DFT results

OH/H-terminated Si(100)-(2×1), one OH and one H per dimer, with the OH groups all on one side of the row, etch step (*Si)2(*SiH)Si(OH) + HCl(g) → (*Si)2(*SiH)SiCl + H2O(g) (HCl replacing OH), 1.18 nm² cell
functional: r2SCAN+rVV10
interatomic Si-Cl distance in the activated complex (bond made by the reaction): 2.30 Å
interatomic O-H distance in the activated complex (bond made by the reaction): 0.97 Å
chlorine-hydrogen distance in the transition-state geometry, for the bond that breaks: 2.34 Å
silicon-oxygen distance in the transition-state geometry, for the bond that breaks: 2.19 Å
lower bound on the imaginary frequency of the transition state: 121 cm-1